Computed values

hydroxylated α-cristobalite SiO2(101) (single silanols, 4.9 OH/nm²), O atom (in BrHOSb; bonded to H and Sb; accepting an H bond from O, donating an H bond to O) of the adsorbed product of the step O-SbBr2* + H2O → O-SbBr(OH)* + HBr (earlier: SbBr3 binds at O-H and loses Br as HBr), surface coverage 0.61 nm⁻² by r2SCAN ΔSCF on r2SCAN+rVV10 geometries (remark: not checked against measurements; the product may have lower forms) → initial-state O 1s chemical shift referenced to O bonded to 2 H atoms in the free H2O molecule 0.84 eV